Calculated properties

Task: estimate the r2SCAN, corrected for spin-orbit coupling result for CsHoTe3Zn (Cmcm, no. 63) (remark: 4f levels left out).
Answer: calculated minimum direct band gap 1.54 eV
Measurements on it find a band gap of 2.12 eV (approximate value).

Task: estimate the B3LYP result for brannerite-type MgV2O6 (C2/m) (remark: it relaxed far from the starting structure).
Answer: calculated minimum direct band gap 4.64 eV